Compound & Space group & Method & Remark & Formation enthalpy [eV/atom] \\
\hline
SnNiCo2 & P4/mmm & r2SCAN & doubtful: it relaxed to a cell whose proportions differ from the given one's by over 8% & 0.09 \\
Al2Cu3CoHf2 & P3m1 & r²SCAN+rVV10 & - & -0.37 \\
ordered Hg0.4Zn0.6Se & R3m & SCAN+rVV10 & doubtful: it includes the strain energy of another functional's geometry & -0.49 \\
MgLi2SiS2Te2 & C2 & SG4 & - & -0.80 \\
CuPdRhZr & Pmmm & r2SCAN & - & -0.67 \\
Mn3Co & P4/nmm & PBEsol & doubtful & 0.01 \\
Cd2AgCu3Si2Se8 & C2 & HSE06 & - & -0.51 \\
MnPdCa & Imma & r2SCAN & not the ground state; doubtful: it includes the strain energy of another functional's geometry & -0.38 \\
Cu3CeB2 & P6/mmm & LDA & doubtful: it includes the strain energy of another functional's geometry & 0.09 \\
SnPbSTe & P4/mmm & PET-MAD-S 1.6 (machine-learned potential) & - & -0.41 \\
Zr3C2 & P4/mbm & r²SCAN+SOC & - & -0.31 \\
Al2Ti5V & R-3m & HSE06 & doubtful: it includes the strain energy of another functional's geometry & -0.33 \\